{"formula": "Sr2Ag8ZnHg", "sg": "#187", "xc": "PET-MAD-S 1.6 (machine-learned potential)", "formation energy [eV atom⁻¹]": -0.2}
{"formula": "SrZr2Pt2", "sg": "#139", "xc": "MS1", "remark": "doubtful: it includes the strain energy of another functional's geometry", "formation energy [eV atom⁻¹]": -0.9}
{"formula": "MgRuZn", "sg": "Imma", "xc": "rSCAN", "remark": "doubtful: it includes the strain energy of another functional's geometry", "formation energy [eV atom⁻¹]": -0.1}
{"formula": "MgSnN2", "sg": "#160", "xc": "r²SCAN", "remark": "doubtful", "formation energy [eV atom⁻¹]": -0.4}
{"formula": "Ge5STe4", "sg": "#166", "xc": "LDA", "remark": "doubtful: it includes the strain energy of another functional's geometry", "formation energy [eV atom⁻¹]": -0.1}
{"formula": "K2BaTa2O7", "sg": "I4/mmm", "xc": "r2SCAN+D3(BJ)", "formation energy [eV atom⁻¹]": -3.0}
{"formula": "HfPdCu4", "sg": "#216", "xc": "r2SCAN-L", "formation energy [eV atom⁻¹]": -0.3}
{"formula": "WV3C4", "sg": "#38", "xc": "r²SCAN", "formation energy [eV atom⁻¹]": 0.1}